Relaxed structures from a DFT study of CH2OH adsorbed on Ir(111) precovered with 2.9 CH2CHCH2 per nm²

They can include metastable forms and reference structures, such as a clean host or a free molecule. Learned potentials proposed many of the starting structures, and made any amorphous part.

A slab (C10H18Ir96O), relaxed in rev-vdW-DF2 with the first 64 atoms held:
125
Lattice="10.9144 0 0 -5.4572 9.4522 0 0 0 27.5" pbc="T T F"
Ir 1.364 0.788 6
Ir 4.093 0.788 6
Ir 6.822 0.788 6
Ir 9.55 0.788 6
Ir 0 3.151 6
Ir 2.729 3.151 6
Ir 5.457 3.151 6
Ir 8.186 3.151 6
Ir -1.364 5.514 6
Ir 1.364 5.514 6
Ir 4.093 5.514 6
Ir 6.822 5.514 6
Ir -2.729 7.877 6
Ir 0 7.877 6
Ir 2.729 7.877 6
Ir 5.457 7.877 6
Ir 0 0 8.228
Ir 2.729 0 8.228
Ir 5.457 0 8.228
Ir 8.186 0 8.228
Ir -1.364 2.363 8.228
Ir 1.364 2.363 8.228
Ir 4.093 2.363 8.228
Ir 6.822 2.363 8.228
Ir -2.729 4.726 8.228
Ir 0 4.726 8.228
Ir 2.729 4.726 8.228
Ir 5.457 4.726 8.228
Ir -4.093 7.089 8.228
Ir -1.364 7.089 8.228
Ir 1.364 7.089 8.228
Ir 4.093 7.089 8.228
Ir 0 1.575 10.456
Ir 2.729 1.575 10.456
Ir 5.457 1.575 10.456
Ir 8.186 1.575 10.456
Ir -1.364 3.938 10.456
Ir 1.364 3.938 10.456
Ir 4.093 3.938 10.456
Ir 6.822 3.938 10.456
Ir -2.729 6.301 10.456
Ir 0 6.301 10.456
Ir 2.729 6.301 10.456
Ir 5.457 6.301 10.456
Ir -4.093 8.665 10.456
Ir -1.364 8.665 10.456
Ir 1.364 8.665 10.456
Ir 4.093 8.665 10.456
Ir 1.364 0.788 12.684
Ir 4.093 0.788 12.684
Ir 6.822 0.788 12.684
Ir 9.55 0.788 12.684
Ir 0 3.151 12.684
Ir 2.729 3.151 12.684
Ir 5.457 3.151 12.684
Ir 8.186 3.151 12.684
Ir -1.364 5.514 12.684
Ir 1.364 5.514 12.684
Ir 4.093 5.514 12.684
Ir 6.822 5.514 12.684
Ir -2.729 7.877 12.684
Ir 0 7.877 12.684
Ir 2.729 7.877 12.684
Ir 5.457 7.877 12.684
Ir 2.733 0.002 14.911
Ir 5.476 0.001 14.903
Ir 8.19 0.006 14.912
Ir -1.356 2.369 14.932
Ir 1.367 2.356 14.911
Ir 4.098 2.351 14.925
Ir 6.836 2.356 14.904
Ir -2.714 4.728 14.904
Ir -0.001 4.734 14.914
Ir 2.721 4.715 14.906
Ir 5.452 4.701 14.883
Ir -4.087 7.076 14.907
Ir -1.359 7.088 14.913
Ir 1.365 7.089 14.932
Ir 4.077 7.081 14.891
Ir -5.448 9.447 14.931
Ir 1.331 3.921 17.035
Ir 6.817 3.974 17.025
Ir 5.424 6.274 17.046
Ir 4.077 8.614 17.043
Ir -1.355 8.697 17.032
Ir 0 1.537 17.15
Ir -4.11 8.641 17.096
Ir 2.705 1.579 17.161
Ir 5.504 1.592 17.16
Ir 8.21 1.59 17.165
Ir 4.098 3.917 17.171
Ir -1.388 3.977 17.161
Ir -2.737 6.334 17.2
Ir 0.018 6.317 17.185
Ir 2.748 6.253 17.168
Ir 1.351 8.691 17.157
C -0.605 1.316 19.181
C 8.99 2.013 19.165
C 2.88 2.203 19.195
C 5.355 2.217 19.191
C 4.114 3.045 19.164
C -1.778 3.501 19.203
C 2.154 6.095 19.205
C -3.056 6.828 19.2
C 0.815 6.753 19.176
C 0.92 8.242 19.198
O -3.695 8.164 19.292
H -2.977 8.825 19.4
H 10.248 0.257 19.476
H 1.984 2.757 19.51
H 6.243 2.783 19.509
H 2.116 5.049 19.538
H -0.009 8.735 19.518
H 8.237 4.022 19.559
H 7.132 6.144 19.658
H 2.987 1.309 19.84
H 5.269 1.296 19.793
H 8.199 1.58 19.805
H 0.165 1.825 19.786
H -0.896 3.846 19.771
H 4.114 3.941 19.811
H 0.044 6.304 19.83
H 2.917 6.648 19.78
H -2.124 6.854 19.784
H 1.773 8.627 19.784

A slab (C10H18Ir96O), relaxed in rev-vdW-DF2 with the first 64 atoms held:
125
Lattice="10.9144 0 0 -5.4572 9.4522 0 0 0 27.5" pbc="T T F"
Ir 1.364 0.788 6
Ir 4.093 0.788 6
Ir 6.822 0.788 6
Ir 9.55 0.788 6
Ir 0 3.151 6
Ir 2.729 3.151 6
Ir 5.457 3.151 6
Ir 8.186 3.151 6
Ir -1.364 5.514 6
Ir 1.364 5.514 6
Ir 4.093 5.514 6
Ir 6.822 5.514 6
Ir -2.729 7.877 6
Ir 0 7.877 6
Ir 2.729 7.877 6
Ir 5.457 7.877 6
Ir 0 0 8.228
Ir 2.729 0 8.228
Ir 5.457 0 8.228
Ir 8.186 0 8.228
Ir -1.364 2.363 8.228
Ir 1.364 2.363 8.228
Ir 4.093 2.363 8.228
Ir 6.822 2.363 8.228
Ir -2.729 4.726 8.228
Ir 0 4.726 8.228
Ir 2.729 4.726 8.228
Ir 5.457 4.726 8.228
Ir -4.093 7.089 8.228
Ir -1.364 7.089 8.228
Ir 1.364 7.089 8.228
Ir 4.093 7.089 8.228
Ir 0 1.575 10.456
Ir 2.729 1.575 10.456
Ir 5.457 1.575 10.456
Ir 8.186 1.575 10.456
Ir -1.364 3.938 10.456
Ir 1.364 3.938 10.456
Ir 4.093 3.938 10.456
Ir 6.822 3.938 10.456
Ir -2.729 6.301 10.456
Ir 0 6.301 10.456
Ir 2.729 6.301 10.456
Ir 5.457 6.301 10.456
Ir -4.093 8.665 10.456
Ir -1.364 8.665 10.456
Ir 1.364 8.665 10.456
Ir 4.093 8.665 10.456
Ir 1.364 0.788 12.684
Ir 4.093 0.788 12.684
Ir 6.822 0.788 12.684
Ir 9.55 0.788 12.684
Ir 0 3.151 12.684
Ir 2.729 3.151 12.684
Ir 5.457 3.151 12.684
Ir 8.186 3.151 12.684
Ir -1.364 5.514 12.684
Ir 1.364 5.514 12.684
Ir 4.093 5.514 12.684
Ir 6.822 5.514 12.684
Ir -2.729 7.877 12.684
Ir 0 7.877 12.684
Ir 2.729 7.877 12.684
Ir 5.457 7.877 12.684
Ir 0.021 0.003 14.896
Ir 2.736 0.002 14.913
Ir -1.337 2.361 14.899
Ir 1.367 2.353 14.923
Ir 4.096 2.361 14.915
Ir 6.83 2.371 14.895
Ir -0.002 4.737 14.884
Ir 2.732 4.735 14.887
Ir 5.472 4.726 14.912
Ir 8.182 4.723 14.908
Ir -1.369 7.087 14.926
Ir 1.368 7.067 14.931
Ir 4.101 7.068 14.925
Ir 6.826 7.075 14.927
Ir 2.735 9.436 14.874
Ir -0.01 9.451 14.925
Ir 8.214 1.541 17.035
Ir -1.351 3.914 17.034
Ir 4.073 3.925 17.032
Ir 1.348 3.974 17.049
Ir -4.077 8.641 17.038
Ir 1.407 8.681 17.041
Ir 4.09 8.694 17.043
Ir 5.483 1.558 17.086
Ir -2.739 6.253 17.149
Ir -1.342 8.674 17.148
Ir 2.736 1.601 17.174
Ir 6.811 3.893 17.196
Ir -0.032 6.288 17.187
Ir 5.471 6.324 17.16
Ir 0.001 1.566 17.311
Ir 2.709 6.307 17.277
C 6.605 3.297 19.186
C -2.188 6.134 19.196
C -0.831 6.754 19.175
C -0.895 8.244 19.187
C 0.933 1.108 19.295
C 2.302 1.667 19.262
O 5.728 2.102 19.285
C 3.841 5.827 19.296
C 5.147 6.482 19.256
C -0.259 1.88 19.433
H 4.808 2.423 19.398
C 2.59 6.49 19.423
H 0.866 0.031 19.504
H 3.843 4.738 19.45
H -2.186 5.092 19.55
H 0.038 8.733 19.507
H 2.328 2.708 19.622
H 7.564 2.959 19.603
H 5.108 7.534 19.574
H -0.168 2.938 19.701
H 2.59 7.542 19.729
H 3.026 1.043 19.805
H 9.751 1.39 19.803
H 6.173 4.077 19.831
H 1.755 5.902 19.804
H 5.947 5.944 19.776
H -0.092 6.291 19.85
H -2.932 6.725 19.758
H -1.742 8.634 19.778

A slab (C10H18Ir96O), relaxed in rev-vdW-DF2 with the first 64 atoms held:
125
Lattice="10.9144 0 0 -5.4572 9.4522 0 0 0 27.5" pbc="T T F"
Ir 1.364 0.788 6
Ir 4.093 0.788 6
Ir 6.822 0.788 6
Ir 9.55 0.788 6
Ir 0 3.151 6
Ir 2.729 3.151 6
Ir 5.457 3.151 6
Ir 8.186 3.151 6
Ir -1.364 5.514 6
Ir 1.364 5.514 6
Ir 4.093 5.514 6
Ir 6.822 5.514 6
Ir -2.729 7.877 6
Ir 0 7.877 6
Ir 2.729 7.877 6
Ir 5.457 7.877 6
Ir 0 0 8.228
Ir 2.729 0 8.228
Ir 5.457 0 8.228
Ir 8.186 0 8.228
Ir -1.364 2.363 8.228
Ir 1.364 2.363 8.228
Ir 4.093 2.363 8.228
Ir 6.822 2.363 8.228
Ir -2.729 4.726 8.228
Ir 0 4.726 8.228
Ir 2.729 4.726 8.228
Ir 5.457 4.726 8.228
Ir -4.093 7.089 8.228
Ir -1.364 7.089 8.228
Ir 1.364 7.089 8.228
Ir 4.093 7.089 8.228
Ir 0 1.575 10.456
Ir 2.729 1.575 10.456
Ir 5.457 1.575 10.456
Ir 8.186 1.575 10.456
Ir -1.364 3.938 10.456
Ir 1.364 3.938 10.456
Ir 4.093 3.938 10.456
Ir 6.822 3.938 10.456
Ir -2.729 6.301 10.456
Ir 0 6.301 10.456
Ir 2.729 6.301 10.456
Ir 5.457 6.301 10.456
Ir -4.093 8.665 10.456
Ir -1.364 8.665 10.456
Ir 1.364 8.665 10.456
Ir 4.093 8.665 10.456
Ir 1.364 0.788 12.684
Ir 4.093 0.788 12.684
Ir 6.822 0.788 12.684
Ir 9.55 0.788 12.684
Ir 0 3.151 12.684
Ir 2.729 3.151 12.684
Ir 5.457 3.151 12.684
Ir 8.186 3.151 12.684
Ir -1.364 5.514 12.684
Ir 1.364 5.514 12.684
Ir 4.093 5.514 12.684
Ir 6.822 5.514 12.684
Ir -2.729 7.877 12.684
Ir 0 7.877 12.684
Ir 2.729 7.877 12.684
Ir 5.457 7.877 12.684
Ir 0.029 0 14.932
Ir 2.749 0.001 14.912
Ir 8.19 0.005 14.913
Ir -1.356 2.357 14.934
Ir 1.378 2.357 14.903
Ir 4.107 2.363 14.924
Ir 6.832 2.354 14.909
Ir -2.721 4.713 14.906
Ir -0.004 4.722 14.91
Ir 2.729 4.729 14.9
Ir 5.458 4.711 14.893
Ir -4.081 7.074 14.913
Ir -1.365 7.072 14.914
Ir 1.36 7.089 14.93
Ir 4.082 7.095 14.886
Ir 0.015 9.451 14.901
Ir 1.373 3.933 17.017
Ir 6.792 3.959 17.041
Ir -1.321 8.636 17.032
Ir 4.127 8.672 17.044
Ir 8.161 1.597 17.147
Ir 5.421 6.298 17.05
Ir -4.085 8.655 17.106
Ir 5.47 1.546 17.152
Ir 0.046 1.581 17.166
Ir 2.76 1.58 17.175
Ir -1.36 3.925 17.169
Ir 4.077 3.973 17.165
Ir -2.746 6.307 17.203
Ir -0.005 6.27 17.168
Ir 2.729 6.316 17.17
Ir 1.403 8.682 17.152
C 4.863 1.358 19.185
C 3.527 2.025 19.169
C -0.142 2.161 19.205
C 8.297 2.253 19.176
C -1.351 3.037 19.168
C 3.654 3.515 19.199
C 0.621 6.131 19.199
C 1.98 6.749 19.167
C -3.097 6.78 19.205
C 1.925 8.238 19.175
O -3.658 8.147 19.313
H -2.899 8.763 19.403
H 4.818 0.299 19.487
H 7.425 2.858 19.467
H 2.744 4.025 19.542
H 0.621 5.089 19.549
H 2.885 8.695 19.46
H 0.762 2.678 19.558
H 7.045 6.13 19.636
H -0.282 1.224 19.771
H 8.333 1.332 19.782
H 2.756 1.604 19.844
H 5.623 1.879 19.793
H -1.327 3.935 19.811
H 4.521 3.877 19.779
H 2.75 6.287 19.81
H -2.177 6.741 19.807
H -0.109 6.716 19.787
H 1.112 8.665 19.789

A slab (C10H18Ir96O), relaxed in rev-vdW-DF2 with the first 64 atoms held:
125
Lattice="10.9144 0 0 -5.4572 9.4522 0 0 0 27.5" pbc="T T F"
Ir 1.364 0.788 6
Ir 4.093 0.788 6
Ir 6.822 0.788 6
Ir 9.55 0.788 6
Ir 0 3.151 6
Ir 2.729 3.151 6
Ir 5.457 3.151 6
Ir 8.186 3.151 6
Ir -1.364 5.514 6
Ir 1.364 5.514 6
Ir 4.093 5.514 6
Ir 6.822 5.514 6
Ir -2.729 7.877 6
Ir 0 7.877 6
Ir 2.729 7.877 6
Ir 5.457 7.877 6
Ir 0 0 8.228
Ir 2.729 0 8.228
Ir 5.457 0 8.228
Ir 8.186 0 8.228
Ir -1.364 2.363 8.228
Ir 1.364 2.363 8.228
Ir 4.093 2.363 8.228
Ir 6.822 2.363 8.228
Ir -2.729 4.726 8.228
Ir 0 4.726 8.228
Ir 2.729 4.726 8.228
Ir 5.457 4.726 8.228
Ir -4.093 7.089 8.228
Ir -1.364 7.089 8.228
Ir 1.364 7.089 8.228
Ir 4.093 7.089 8.228
Ir 0 1.575 10.456
Ir 2.729 1.575 10.456
Ir 5.457 1.575 10.456
Ir 8.186 1.575 10.456
Ir -1.364 3.938 10.456
Ir 1.364 3.938 10.456
Ir 4.093 3.938 10.456
Ir 6.822 3.938 10.456
Ir -2.729 6.301 10.456
Ir 0 6.301 10.456
Ir 2.729 6.301 10.456
Ir 5.457 6.301 10.456
Ir -4.093 8.665 10.456
Ir -1.364 8.665 10.456
Ir 1.364 8.665 10.456
Ir 4.093 8.665 10.456
Ir 1.364 0.788 12.684
Ir 4.093 0.788 12.684
Ir 6.822 0.788 12.684
Ir 9.55 0.788 12.684
Ir 0 3.151 12.684
Ir 2.729 3.151 12.684
Ir 5.457 3.151 12.684
Ir 8.186 3.151 12.684
Ir -1.364 5.514 12.684
Ir 1.364 5.514 12.684
Ir 4.093 5.514 12.684
Ir 6.822 5.514 12.684
Ir -2.729 7.877 12.684
Ir 0 7.877 12.684
Ir 2.729 7.877 12.684
Ir 5.457 7.877 12.684
Ir 1.367 2.347 14.907
Ir -1.349 2.365 14.904
Ir 4.101 2.362 14.918
Ir 6.827 2.355 14.887
Ir -2.712 4.722 14.912
Ir 0.007 4.722 14.893
Ir 2.737 4.728 14.922
Ir 5.455 4.715 14.877
Ir -1.361 7.088 14.923
Ir 1.38 7.087 14.94
Ir 4.084 7.085 14.889
Ir 6.827 7.074 14.898
Ir -2.716 9.439 14.919
Ir 0.002 9.446 14.913
Ir 2.73 9.441 14.88
Ir 0.02 0.01 14.959
Ir 8.193 1.567 17.021
Ir 1.364 3.919 17.043
Ir 6.829 3.94 17.035
Ir 0.005 6.26 17.05
Ir 5.452 6.298 17.016
Ir 2.75 1.562 17.056
Ir 5.495 1.61 17.139
Ir -4.089 8.638 17.105
Ir 4.076 8.655 17.061
Ir -1.351 3.942 17.162
Ir 4.101 3.917 17.153
Ir -2.74 6.295 17.196
Ir -1.334 8.642 17.166
Ir 1.381 8.705 17.182
Ir 0.012 1.552 17.322
Ir 2.719 6.305 17.294
C 5.895 1.248 19.187
C -3.205 6.644 19.197
C -0.644 8.484 19.196
C 0.653 9.222 19.167
C -0.894 2.147 19.303
C -1.192 3.592 19.261
C 4.032 4.219 19.258
C 3.741 5.657 19.295
O -3.769 8.002 19.343
C 0.408 1.583 19.444
C 2.437 6.213 19.427
H 9.171 1.482 19.507
H 6.766 1.821 19.539
H 4.587 6.333 19.475
H -0.521 7.43 19.489
H -2.994 8.594 19.458
H 6.924 5.967 19.558
H 4.995 1.558 19.746
H 1.239 2.247 19.702
H 3.233 3.597 19.687
H -2.159 3.844 19.719
H 5.01 3.961 19.684
H -0.387 4.213 19.68
H 1.62 5.536 19.7
H 0.491 0.568 19.838
H -2.324 6.566 19.85
H 2.355 7.216 19.846
H 1.439 8.857 19.849
H -1.36 8.978 19.89

A slab (C10H18Ir96O), relaxed in rev-vdW-DF2 with the first 64 atoms held:
125
Lattice="10.9144 0 0 -5.4572 9.4522 0 0 0 27.5" pbc="T T F"
Ir 1.364 0.788 6
Ir 4.093 0.788 6
Ir 6.822 0.788 6
Ir 9.55 0.788 6
Ir 0 3.151 6
Ir 2.729 3.151 6
Ir 5.457 3.151 6
Ir 8.186 3.151 6
Ir -1.364 5.514 6
Ir 1.364 5.514 6
Ir 4.093 5.514 6
Ir 6.822 5.514 6
Ir -2.729 7.877 6
Ir 0 7.877 6
Ir 2.729 7.877 6
Ir 5.457 7.877 6
Ir 0 0 8.228
Ir 2.729 0 8.228
Ir 5.457 0 8.228
Ir 8.186 0 8.228
Ir -1.364 2.363 8.228
Ir 1.364 2.363 8.228
Ir 4.093 2.363 8.228
Ir 6.822 2.363 8.228
Ir -2.729 4.726 8.228
Ir 0 4.726 8.228
Ir 2.729 4.726 8.228
Ir 5.457 4.726 8.228
Ir -4.093 7.089 8.228
Ir -1.364 7.089 8.228
Ir 1.364 7.089 8.228
Ir 4.093 7.089 8.228
Ir 0 1.575 10.456
Ir 2.729 1.575 10.456
Ir 5.457 1.575 10.456
Ir 8.186 1.575 10.456
Ir -1.364 3.938 10.456
Ir 1.364 3.938 10.456
Ir 4.093 3.938 10.456
Ir 6.822 3.938 10.456
Ir -2.729 6.301 10.456
Ir 0 6.301 10.456
Ir 2.729 6.301 10.456
Ir 5.457 6.301 10.456
Ir -4.093 8.665 10.456
Ir -1.364 8.665 10.456
Ir 1.364 8.665 10.456
Ir 4.093 8.665 10.456
Ir 1.364 0.788 12.684
Ir 4.093 0.788 12.684
Ir 6.822 0.788 12.684
Ir 9.55 0.788 12.684
Ir 0 3.151 12.684
Ir 2.729 3.151 12.684
Ir 5.457 3.151 12.684
Ir 8.186 3.151 12.684
Ir -1.364 5.514 12.684
Ir 1.364 5.514 12.684
Ir 4.093 5.514 12.684
Ir 6.822 5.514 12.684
Ir -2.729 7.877 12.684
Ir 0 7.877 12.684
Ir 2.729 7.877 12.684
Ir 5.457 7.877 12.684
Ir 5.467 0 14.909
Ir -1.357 2.37 14.904
Ir 1.374 2.363 14.89
Ir 4.1 2.355 14.923
Ir 6.816 2.361 14.89
Ir -2.718 4.725 14.889
Ir 0.005 4.737 14.914
Ir 2.74 4.726 14.905
Ir 5.453 4.739 14.94
Ir -1.345 7.096 14.89
Ir 1.376 7.085 14.925
Ir 4.095 7.072 14.916
Ir 6.818 7.087 14.931
Ir 2.736 9.432 14.909
Ir 5.458 9.435 14.896
Ir -2.736 9.45 14.931
Ir 1.357 3.915 17.03
Ir 6.874 3.93 17.039
Ir -1.364 8.667 17.045
Ir -0.008 1.571 17.053
Ir 2.692 1.582 17.149
Ir 5.509 1.59 17.142
Ir 8.207 1.569 17.057
Ir -2.668 6.289 17.052
Ir 2.735 6.253 17.145
Ir 4.064 8.673 17.057
Ir -1.358 3.923 17.222
Ir 4.089 3.899 17.169
Ir 0.011 6.315 17.196
Ir 5.486 6.267 17.204
Ir -4.069 8.665 17.161
Ir 1.35 8.692 17.163
C 2.919 2.098 19.202
C 5.394 2.241 19.175
C 4.109 2.998 19.163
C 2.169 6.13 19.191
C 0.816 6.76 19.182
C 0.894 8.25 19.197
C -1.351 3.901 19.343
C 5.566 7.64 19.282
C -4.205 8.529 19.29
C 5.631 6.216 19.358
H 4.577 8.113 19.399
H 6.259 2.856 19.469
H 2.158 5.088 19.541
H -1.863 5.762 19.525
H -0.048 8.725 19.51
H 2.008 2.58 19.585
H 1.04 0.076 19.686
H 3.102 1.155 19.743
H 9.161 2.941 19.695
H -0.294 3.997 19.654
H 6.579 5.77 19.675
H -3.283 8.095 19.696
H 5.375 1.319 19.781
H 4.06 3.883 19.821
H 4.748 5.712 19.752
H 2.905 6.71 19.774
H 1.733 8.659 19.787
O -2.15 4.913 19.93
H 0.084 6.312 19.878

A slab (C9H15Ir96), relaxed in rev-vdW-DF2 with the first 64 atoms held:
120
Lattice="10.9144 0 0 -5.4572 9.4522 0 0 0 27.5" pbc="T T F"
Ir 1.364 0.788 6
Ir 4.093 0.788 6
Ir 6.822 0.788 6
Ir 9.55 0.788 6
Ir 0 3.151 6
Ir 2.729 3.151 6
Ir 5.457 3.151 6
Ir 8.186 3.151 6
Ir -1.364 5.514 6
Ir 1.364 5.514 6
Ir 4.093 5.514 6
Ir 6.822 5.514 6
Ir -2.729 7.877 6
Ir 0 7.877 6
Ir 2.729 7.877 6
Ir 5.457 7.877 6
Ir 0 0 8.228
Ir 2.729 0 8.228
Ir 5.457 0 8.228
Ir 8.186 0 8.228
Ir -1.364 2.363 8.228
Ir 1.364 2.363 8.228
Ir 4.093 2.363 8.228
Ir 6.822 2.363 8.228
Ir -2.729 4.726 8.228
Ir 0 4.726 8.228
Ir 2.729 4.726 8.228
Ir 5.457 4.726 8.228
Ir -4.093 7.089 8.228
Ir -1.364 7.089 8.228
Ir 1.364 7.089 8.228
Ir 4.093 7.089 8.228
Ir 0 1.575 10.456
Ir 2.729 1.575 10.456
Ir 5.457 1.575 10.456
Ir 8.186 1.575 10.456
Ir -1.364 3.938 10.456
Ir 1.364 3.938 10.456
Ir 4.093 3.938 10.456
Ir 6.822 3.938 10.456
Ir -2.729 6.301 10.456
Ir 0 6.301 10.456
Ir 2.729 6.301 10.456
Ir 5.457 6.301 10.456
Ir -4.093 8.665 10.456
Ir -1.364 8.665 10.456
Ir 1.364 8.665 10.456
Ir 4.093 8.665 10.456
Ir 1.364 0.788 12.684
Ir 4.093 0.788 12.684
Ir 6.822 0.788 12.684
Ir 9.55 0.788 12.684
Ir 0 3.151 12.684
Ir 2.729 3.151 12.684
Ir 5.457 3.151 12.684
Ir 8.186 3.151 12.684
Ir -1.364 5.514 12.684
Ir 1.364 5.514 12.684
Ir 4.093 5.514 12.684
Ir 6.822 5.514 12.684
Ir -2.729 7.877 12.684
Ir 0 7.877 12.684
Ir 2.729 7.877 12.684
Ir 5.457 7.877 12.684
Ir 0.02 0.001 14.903
Ir -1.334 2.355 14.912
Ir 1.37 2.351 14.927
Ir 4.087 2.361 14.914
Ir 6.828 2.362 14.895
Ir -2.72 4.736 14.896
Ir 0.004 4.733 14.885
Ir 2.735 4.728 14.893
Ir 5.461 4.734 14.889
Ir -1.366 7.093 14.925
Ir 1.373 7.069 14.936
Ir 4.101 7.074 14.93
Ir 6.824 7.082 14.939
Ir -0.008 9.432 14.899
Ir 2.739 9.439 14.88
Ir -2.722 9.451 14.916
Ir -1.352 3.919 17.04
Ir 1.351 3.971 17.048
Ir 1.404 8.697 17.049
Ir 5.486 1.581 17.065
Ir 8.182 1.565 17.064
Ir 4.109 3.905 17.051
Ir 6.835 3.907 17.058
Ir -4.081 8.642 17.051
Ir 4.092 8.695 17.056
Ir 2.753 1.599 17.174
Ir -2.725 6.254 17.153
Ir -0.018 6.291 17.186
Ir 2.707 6.314 17.208
Ir 5.485 6.304 17.173
Ir -1.323 8.688 17.152
Ir -0.002 1.567 17.3
C -2.15 6.126 19.2
C -0.795 6.75 19.174
C -0.873 8.241 19.191
C 0.977 1.097 19.295
C 2.33 1.68 19.26
C 4.019 5.634 19.272
C 5.323 6.252 19.306
C -0.228 1.845 19.433
H 3.996 4.533 19.357
C 2.768 6.324 19.357
H 0.925 0.015 19.486
H -2.152 5.082 19.547
H 0.056 8.732 19.515
H 2.348 2.724 19.604
H -0.154 2.902 19.708
H 6.118 5.611 19.698
H 1.926 5.738 19.735
H 5.344 7.27 19.716
H 2.802 7.354 19.729
H 3.087 1.083 19.784
H 9.788 1.342 19.799
H -0.04 6.294 19.839
H -2.892 6.716 19.764
H -1.726 8.625 19.778
